DFT results

DFT (r2SCAN) run on ErGeHNi (space group P-3m1) (remark: 4f moments left out) finished: net spin moment = 0.00 μB/atom